Simulation summary

## free pair of neutral neon and mercury atoms, state: lowest found, energy reference: free atoms
scalar-relativistic Hartree-Fock results
remark: not checked against measurements
energy relative to the separated atoms at R = 2 Å: 2.213 eV
energy relative to the separated atoms at R = 2.2 Å: 1.182 eV
energy relative to the separated atoms at R = 2.4 Å: 0.650 eV
energy relative to the separated atoms at R = 2.6 Å: 0.364 eV
energy relative to the separated atoms at R = 2.8 Å: 0.206 eV
energy relative to the separated atoms at R = 3 Å: 0.117 eV

## an isolated pair of neutral Ne and Zn atoms, lowest electronic state found, relative to the separate atoms
scalar-relativistic CCSD(T) results
remark: not checked against measurements
energy relative to the separated atoms at R = 2.8 Å: 0.096 eV
energy relative to the separated atoms at R = 3 Å: 0.049 eV

## free pair of neutral helium and tellurium atoms, state: lowest found, energy reference: free atoms
scalar-relativistic r²SCAN results
remark: not checked against measurements
energy relative to the separated atoms at R = 1.4 Å: 4.274 eV
energy relative to the separated atoms at R = 1.5 Å: 3.132 eV
energy relative to the separated atoms at R = 1.6 Å: 2.443 eV
energy relative to the separated atoms at R = 1.8 Å: 1.787 eV
energy relative to the separated atoms at R = 2 Å: 1.172 eV
energy relative to the separated atoms at R = 2.2 Å: 0.642 eV

## an isolated pair of neutral Sr and W atoms, lowest electronic state found, relative to the separate atoms
scalar-relativistic CCSD(T) results
remark: not checked against measurements
energy relative to the separated atoms at R = 0.6 Å: 1715.5 eV
energy relative to the separated atoms at R = 0.7 Å: 974.4 eV
energy relative to the separated atoms at R = 0.8 Å: 586.3 eV
energy relative to the separated atoms at R = 0.9 Å: 363.0 eV
energy relative to the separated atoms at R = 1 Å: 228.2 eV

## an isolated pair of neutral H and Ba atoms, lowest electronic state found, relative to the separate atoms
scalar-relativistic CCSD(T) results
remark: not checked against measurements; less sure, as one determinant describes the pair poorly
energy relative to the separated atoms at R = 0.15 Å: 1920.8 eV
energy relative to the separated atoms at R = 0.25 Å: 746.4 eV
energy relative to the separated atoms at R = 0.3 Å: 503.3 eV

## free pair of neutral titanium and barium atoms, state: lowest found, energy reference: free atoms
scalar-relativistic MP2 results
remark: not checked against measurements; less sure, as one determinant describes the pair poorly
energy relative to the separated atoms at R = 1.4 Å: 36.10 eV
energy relative to the separated atoms at R = 1.5 Å: 24.25 eV
energy relative to the separated atoms at R = 1.6 Å: 16.09 eV
energy relative to the separated atoms at R = 2.2 Å: 1.839 eV
energy relative to the separated atoms at R = 2.4 Å: 1.329 eV
energy relative to the separated atoms at R = 2.6 Å: 1.182 eV

## free pair of neutral hydrogen and silver atoms, state: lowest found, energy reference: free atoms
scalar-relativistic MP2 results
remark: not checked against measurements
energy relative to the separated atoms at R = 1.2 Å: -0.519 eV
energy relative to the separated atoms at R = 1.3 Å: -1.502 eV

## an isolated pair of neutral Ar and Sb atoms, lowest electronic state found, relative to the separate atoms
scalar-relativistic r²SCAN results
remark: not checked against measurements
energy relative to the separated atoms at R = 2 Å: 4.621 eV
energy relative to the separated atoms at R = 2.2 Å: 2.792 eV
energy relative to the separated atoms at R = 2.4 Å: 1.994 eV
energy relative to the separated atoms at R = 2.6 Å: 1.139 eV
energy relative to the separated atoms at R = 2.8 Å: 0.632 eV
energy relative to the separated atoms at R = 3 Å: 0.343 eV

## free pair of neutral zinc and mercury atoms, state: lowest found, energy reference: free atoms
scalar-relativistic Hartree-Fock results
remark: not checked against measurements
energy relative to the separated atoms at R = 0.35 Å: 8358.5 eV
energy relative to the separated atoms at R = 0.4 Å: 5718.8 eV
energy relative to the separated atoms at R = 0.45 Å: 4042.9 eV
energy relative to the separated atoms at R = 0.5 Å: 2907.6 eV
energy relative to the separated atoms at R = 0.6 Å: 1529.0 eV
energy relative to the separated atoms at R = 0.7 Å: 850.7 eV

## free pair of neutral nickel and indium atoms, state: lowest found, energy reference: free atoms
scalar-relativistic LDA results
remark: not checked against measurements
energy relative to the separated atoms at R = 1.3 Å: 36.13 eV
energy relative to the separated atoms at R = 1.4 Å: 21.48 eV
energy relative to the separated atoms at R = 1.5 Å: 12.22 eV
energy relative to the separated atoms at R = 1.6 Å: 6.326 eV
energy relative to the separated atoms at R = 1.8 Å: 0.204 eV
energy relative to the separated atoms at R = 2 Å: -2.129 eV

## free pair of neutral tin and iridium atoms, state: lowest found, energy reference: free atoms
scalar-relativistic ωB97M-V results
remark: not checked against measurements; lacks spin-orbit coupling, which matters here
energy relative to the separated atoms at R = 1.1 Å: 194.4 eV
energy relative to the separated atoms at R = 1.2 Å: 125.5 eV
energy relative to the separated atoms at R = 1.3 Å: 81.08 eV
energy relative to the separated atoms at R = 1.4 Å: 51.61 eV
energy relative to the separated atoms at R = 1.5 Å: 32.19 eV
energy relative to the separated atoms at R = 1.6 Å: 19.43 eV

## free pair of neutral scandium and lutetium atoms, state: lowest found, energy reference: free atoms
scalar-relativistic r²SCAN results
remark: not checked against measurements
energy relative to the separated atoms at R = 0.3 Å: 8470.4 eV
energy relative to the separated atoms at R = 0.35 Å: 5637.8 eV
energy relative to the separated atoms at R = 0.4 Å: 3857.3 eV
energy relative to the separated atoms at R = 0.45 Å: 2680.9 eV
energy relative to the separated atoms at R = 0.5 Å: 1906.6 eV
energy relative to the separated atoms at R = 0.6 Å: 1036.4 eV

## free pair of neutral magnesium and lanthanum atoms, state: lowest found, energy reference: free atoms
scalar-relativistic ωB97M-V results
remark: not checked against measurements
energy relative to the separated atoms at R = 0.6 Å: 729.3 eV
energy relative to the separated atoms at R = 0.7 Å: 441.2 eV
energy relative to the separated atoms at R = 0.8 Å: 273.1 eV
energy relative to the separated atoms at R = 0.9 Å: 177.3 eV
energy relative to the separated atoms at R = 1 Å: 121.6 eV
energy relative to the separated atoms at R = 1.1 Å: 87.00 eV

## free pair of neutral lithium and neon atoms, state: lowest found, energy reference: free atoms
scalar-relativistic ωB97M-V results
remark: not checked against measurements
energy relative to the separated atoms at R = 0.6 Å: 71.61 eV
energy relative to the separated atoms at R = 0.7 Å: 43.97 eV
energy relative to the separated atoms at R = 0.8 Å: 26.48 eV
energy relative to the separated atoms at R = 0.9 Å: 15.87 eV
energy relative to the separated atoms at R = 1 Å: 9.521 eV
energy relative to the separated atoms at R = 1.1 Å: 5.736 eV

## free pair of neutral phosphorus and cadmium atoms, state: lowest found, energy reference: free atoms
scalar-relativistic CCSD(T) results
remark: not checked against measurements
energy relative to the separated atoms at R = 2.4 Å: 0.135 eV
energy relative to the separated atoms at R = 2.6 Å: -0.021 eV

## an isolated pair of neutral Lu and Bi atoms, lowest electronic state found, relative to the separate atoms
scalar-relativistic PBE0 results
remark: not checked against measurements
energy relative to the separated atoms at R = 1 Å: 339.8 eV
energy relative to the separated atoms at R = 1.1 Å: 219.7 eV

## free pair of neutral argon and rhenium atoms, state: lowest found, energy reference: free atoms
scalar-relativistic PBE0 results
remark: not checked against measurements
energy relative to the separated atoms at R = 0.7 Å: 597.0 eV
energy relative to the separated atoms at R = 0.8 Å: 362.6 eV
energy relative to the separated atoms at R = 0.9 Å: 224.2 eV

## free pair of neutral potassium and iron atoms, state: lowest found, energy reference: free atoms
scalar-relativistic ωB97M-V results
remark: not checked against measurements
energy relative to the separated atoms at R = 1.8 Å: 2.801 eV
energy relative to the separated atoms at R = 2 Å: 1.314 eV
energy relative to the separated atoms at R = 2.2 Å: 0.503 eV
energy relative to the separated atoms at R = 2.4 Å: 0.033 eV

## free pair of neutral helium and manganese atoms, state: lowest found, energy reference: free atoms
scalar-relativistic r²SCAN results
remark: not checked against measurements
energy relative to the separated atoms at R = 1.2 Å: 5.683 eV
energy relative to the separated atoms at R = 1.3 Å: 3.862 eV
energy relative to the separated atoms at R = 1.4 Å: 2.720 eV
energy relative to the separated atoms at R = 1.5 Å: 1.993 eV
energy relative to the separated atoms at R = 1.6 Å: 1.518 eV
energy relative to the separated atoms at R = 1.8 Å: 0.967 eV

## free pair of neutral boron and tin atoms, state: lowest found, energy reference: free atoms
scalar-relativistic LDA results
remark: not checked against measurements
energy relative to the separated atoms at R = 0.125 Å: 11350.6 eV
energy relative to the separated atoms at R = 0.15 Å: 8271.4 eV
energy relative to the separated atoms at R = 0.2 Å: 4872.9 eV
energy relative to the separated atoms at R = 0.25 Å: 3065.3 eV
energy relative to the separated atoms at R = 0.3 Å: 2013.1 eV
energy relative to the separated atoms at R = 0.35 Å: 1381.3 eV

## free pair of neutral technetium and platinum atoms, state: lowest found, energy reference: free atoms
scalar-relativistic CCSD(T) results
remark: not checked against measurements
energy relative to the separated atoms at R = 0.4 Å: 7643.4 eV

## an isolated pair of neutral C and La atoms, lowest electronic state found, relative to the separate atoms
scalar-relativistic LDA results
remark: not checked against measurements
energy relative to the separated atoms at R = 1 Å: 52.64 eV
energy relative to the separated atoms at R = 1.1 Å: 29.84 eV
energy relative to the separated atoms at R = 1.2 Å: 15.28 eV
energy relative to the separated atoms at R = 1.3 Å: 6.197 eV
energy relative to the separated atoms at R = 1.4 Å: 0.654 eV
energy relative to the separated atoms at R = 1.5 Å: -2.692 eV

## free pair of neutral boron and barium atoms, state: lowest found, energy reference: free atoms
scalar-relativistic Hartree-Fock results
remark: not checked against measurements
energy relative to the separated atoms at R = 0.15 Å: 9164.4 eV
energy relative to the separated atoms at R = 0.2 Å: 5318.7 eV
energy relative to the separated atoms at R = 0.25 Å: 3303.9 eV
energy relative to the separated atoms at R = 0.3 Å: 2181.8 eV
energy relative to the separated atoms at R = 0.35 Å: 1524.2 eV
energy relative to the separated atoms at R = 0.4 Å: 1110.8 eV

## free pair of neutral copper and selenium atoms, state: lowest found, energy reference: free atoms
scalar-relativistic MP2 results
remark: not checked against measurements
energy relative to the separated atoms at R = 1.3 Å: 21.19 eV
energy relative to the separated atoms at R = 1.4 Å: 11.92 eV
energy relative to the separated atoms at R = 1.5 Å: 5.988 eV
energy relative to the separated atoms at R = 1.6 Å: 2.244 eV
energy relative to the separated atoms at R = 1.8 Å: -1.426 eV
energy relative to the separated atoms at R = 2 Å: -2.553 eV